DFT results

We ran transition-state theory on HSE06-D3(BJ)//r2SCAN+rVV10 on 1,3-diisopropylimidazol-2-ylidene adsorbed on amorphous Si3N4 with 4.3×10¹⁴ cm⁻² NH2 and 4.3×10¹⁴ cm⁻² NH (2.33 nm² supercell, gas pressure 10 Pa) (remark: not checked against measurements; one patch of a glass that a learned potential made; the slab has a lower form) and found that its lg θeq for molecular adsorption at 250 °C, with no reactions considered is -2.7.
When bis(ethylcyclopentadienyl)ruthenium adsorbed on a full inhibitor layer of acetic acid (bound by AcOH + OH* → C2H3O2* + H2O; 5.4 per nm²) on amorphous Al2O3 with 7.2 OH per nm² (1.11 nm² cell, gas at 10 Pa) is calculated with transition-state theory on ωB97M-V//r2SCAN+rVV10 (remark: not checked against measurements; crowded by its periodic images; one patch of a glass that a learned potential made; the reference layer relaxed to a lower form; the slab has a lower form; with estimated vibrations), the lg θeq for molecular adsorption at 250 °C, with no reactions considered is -6.4.
When isopropoxodimethylaluminium adsorbed on a full inhibitor layer of aniline (bound by aniline → C6H6N* + ½ H2; 2.0 per nm²) on clean W(110) surface (1.48 nm² supercell, gas pressure 10 Pa) is calculated with transition-state theory on r2SCAN+rVV10 (remark: not checked against measurements; with estimated vibrations), the lg θeq for molecular adsorption at 250 °C, with no reactions considered is 0.0.
When tricarbonyl(trimethylenemethane)ruthenium adsorbed on a full inhibitor layer of (tert-butyl)(dimethylamino)dimethylsilane (bound by SiMe2(tBu)(NMe2) + H* → SiC6H15* + C2H7N; 2.1 per nm²), less one molecule per cell, on amorphous SiO2 surface with an OH density of 4.1 nm⁻² (1.45 nm² supercell, gas pressure 10 Pa) is calculated with transition-state theory on rev-vdW-DF2//r2SCAN+rVV10 (remark: not checked against measurements; one patch of a glass that a learned potential made; the slab has a lower form; with estimated vibrations), the lg θeq for molecular adsorption at 250 °C, with no reactions considered is -9.1.
We ran transition-state theory on rev-vdW-DF2//r2SCAN+rVV10 on MoO2Cl2 adsorbed on a full inhibitor layer of ethanol (bound by EtOH → C2H5O* + ½ H2; 5.9 per nm²), less one molecule per cell, on bare Mo(110) (1.54 nm² cell, gas at 10 Pa) (remark: not checked against measurements; the reference layer relaxed to a lower form; with estimated vibrations) and found that its lg θeq for molecular adsorption at 400 °C, with no reactions considered is 0.0.
When (cyclopentadienyl)tris(dimethylamido)hafnium adsorbed on a full inhibitor layer of 1-hexyne (bound by BuCCH → C6H9* + ½ H2; 6.3 per nm²), less one molecule per cell, on clean Ru(0001) surface (1.57 nm² supercell, gas pressure 10 Pa) is calculated with transition-state theory on rev-vdW-DF2//r2SCAN+rVV10 (remark: not checked against measurements; with estimated vibrations), the lg θeq for molecular adsorption at 250 °C, with no reactions considered is -11.2.
When H2O adsorbed on a full inhibitor layer of chlorotrimethylsilane (bound by SiMe3Cl + H* → SiC3H9* + HCl; 2.5 per nm²) on amorphous HfO2 surface with an OH density of 6.7 nm⁻² (1.19 nm² supercell, gas pressure 10 Pa) is calculated with transition-state theory on optB88-vdW//r2SCAN+rVV10 (remark: r2SCAN+rVV10 missed its lab check on layers' densities and losses; one patch of a glass that a learned potential made), the lg θeq for molecular adsorption at 250 °C, with no reactions considered is -3.7.
We ran transition-state theory on r2SCAN+rVV10 on MoCl5 adsorbed on a full inhibitor layer of bis(dimethylamino)dimethylsilane (bound by SiMe2(NMe2)2 + H* → SiC4H12N* + C2H7N; 1.4 per nm²), less one molecule per cell, on Cu2O(100) with 5.6 bridging OH/nm² (model of native copper oxide) (1.43 nm² supercell, gas pressure 10 Pa) (remark: not checked against measurements; with estimated vibrations) and found that its lg θeq for molecular adsorption at 400 °C, with no reactions considered is 0.0.
When RuO4 adsorbed on a full inhibitor layer of butanal (bound by butanal → C4H7O* + ½ H2; 5.6 per nm²) on TiN (100), bare (1.78 nm² supercell, gas pressure 10 Pa) is calculated with transition-state theory on rev-vdW-DF2//r2SCAN+rVV10 (remark: not checked against measurements; each molecule is taken to wait as the bound ion; the adsorbed precursor is ionized, so this holds only at about one per cell; with estimated vibrations), the lg θeq for molecular adsorption at 250 °C, with no reactions considered is -4.1.
When MoO2Cl2 adsorbed on a full inhibitor layer of trimethoxy(propyl)silane (bound by Si(nPr)(OMe)3 + H* → SiC5H13O2* + CH4O; 2.3 per nm²) on hydroxylated m-ZrO2(-111) with 4.5 × 10¹⁴ bridging OH/cm² (1.33 nm² supercell, gas pressure 10 Pa) is calculated with transition-state theory on r2SCAN+rVV10 (remark: not checked against measurements; with estimated vibrations), the lg θeq for molecular adsorption at 400 °C, with no reactions considered is -10.6.
We ran transition-state theory on optB88-vdW//r2SCAN+rVV10 on dichlorobis(cyclopentadienyl)hafnium adsorbed on clean C54-TiSi2(001) (1.57 nm² supercell, gas pressure 10 Pa) (remark: not checked against measurements; the adsorbed molecule has a nearly broken bond; the slab has a lower form) and found that its lg θeq for molecular adsorption at 250 °C, with no reactions considered is 0.0.
When HfCl4 adsorbed on a full inhibitor layer of 3-hexyne (bound by hexyne → C6H9* + ½ H2; 2.7 per nm²) on bare Cu(111) (1.48 nm² cell, gas at 10 Pa) is calculated with transition-state theory on r2SCAN+rVV10 (remark: not checked against measurements; the inhibitors move aside, over an unknown barrier; with estimated vibrations), the lg θeq for molecular adsorption at 250 °C, with no reactions considered is -4.0.